DFT results

## monoclinic HfO2 [P21/c], Os on Hf's site, net spin 3 μB at charge +1 and 2 μB at charge 0
HISS results
remark: such values missed their lab check
emission width at 0 K (electron capture at charge +1): 0.54 eV